Computed values

r2SCAN+rVV10 with HSE06 band edges gives a Sb interstitial in monoclinic BiSb₃Te₆ in Cm, monoclinic (at the allowed chemical potentials that minimize its formation energy) (remark: further charges may be stable) a formation energy with Fermi level at valence band top (charge +3) of 1.06 eV, a formation energy with Fermi level at valence band top (charge 0) of 2.42 eV and a formation energy with Fermi level at valence band top (charge -1) of 3.12 eV.
r2SCAN with HSE06 band edges predicts that Tb replacing Ti in β-Al₂TiO₅ (at the allowed chemical potentials that minimize its formation energy) (remark: further charges may be stable) has a formation energy with Fermi level at valence band top (charge +3) of 0.10 eV, a formation energy with Fermi level at valence band top (charge +1) of 2.88 eV, a formation energy with Fermi level at valence band top (charge 0) of 3.67 eV and a formation energy with Fermi level at valence band top (charge -1) of 5.10 eV.
r2SCAN+rVV10 with HSE06 band edges gives a Se interstitial in cubic ordered Mg₀.₇₅Zn₀.₂₅Se in P4̄3m, cubic (at the allowed chemical potentials that minimize its formation energy) a formation energy with Fermi level at valence band top (charge +4) of 1.67 eV, a formation energy with Fermi level at valence band top (charge +3) of 1.13 eV, a formation energy with Fermi level at valence band top (charge +2) of 0.98 eV, a formation energy with Fermi level at valence band top (charge +1) of 1.05 eV, a formation energy with Fermi level at valence band top (charge 0) of 1.51 eV and a formation energy with Fermi level at valence band top (charge -1) of 4.49 eV.
r2SCAN with HSE06 band edges gives N replacing S in monoclinic CuBSeS in Cc, monoclinic (at the allowed chemical potentials that minimize its formation energy) a formation energy with Fermi level at valence band top (charge 0) of 3.14 eV and a formation energy with Fermi level at valence band top (charge -1) of 3.20 eV.
r2SCAN+rVV10 with HSE06 band edges predicts that As on the In site in monoclinic InGa₂As₃ in Cc, monoclinic (at the allowed chemical potentials that minimize its formation energy) has a formation energy with Fermi level at valence band top (charge +2) of 0.71 eV, a formation energy with Fermi level at valence band top (charge +1) of 0.99 eV, a formation energy with Fermi level at valence band top (charge 0) of 1.66 eV and a formation energy with Fermi level at valence band top (charge -1) of 3.20 eV.
r2SCAN with HSE06 band edges gives Ce on Zr's site in ZrO2 in Pca21 (in the growth that favours it most) (remark: further charges may be stable) a formation energy with Fermi level at valence band top (charge 0) of 0.66 eV and a formation energy with Fermi level at valence band top (charge -1) of 4.34 eV.
r2SCAN+rVV10 with HSE06 band edges predicts that a vacant Te site in trigonal ordered MgTe₀.₈Se₀.₂ in P3m1, trigonal (1b position, (x, y, z) = (1/3, 2/3, 0.82), growth chemical potentials giving the defect its lowest E_form) (remark: further charges may be stable) has a formation energy with Fermi level at valence band top (charge +2) of -1.50 eV, a formation energy with Fermi level at valence band top (charge +1) of 0.12 eV, a formation energy with Fermi level at valence band top (charge 0) of 1.66 eV, a formation energy with Fermi level at valence band top (charge -1) of 4.46 eV and a formation energy with Fermi level at valence band top (charge -2) of 7.32 eV.
r2SCAN with HSE06 band edges gives F replacing Se in cubic ZnBe₃Se₄ in P4̄3m, cubic (at the allowed chemical potentials that minimize its formation energy) a formation energy with Fermi level at valence band top (charge +1) of 0.47 eV, a formation energy with Fermi level at valence band top (charge 0) of 2.93 eV and a formation energy with Fermi level at valence band top (charge -1) of 4.85 eV.